IrAsS (space group Pca21)
functional: r²SCAN
shear modulus: 123 GPa
Young's modulus: 300 GPa
Poisson ratio: 0.23
density: 10.1 g/cm³
hydrostatic bulk modulus: 182 GPa
universal anisotropy index: 0.29
experiment: IrAsS (pyrite type, Pa-3): density 10.23 g/cm³ (298 K, X-ray density)

tetragonal PaPuN₂Se (space group I4mm, tetragonal)
functional: r²SCAN shifted to the HSE06 gap
refractive index at 589 nm (across c): 3.89
refractive index at 589 nm (along c): 3.71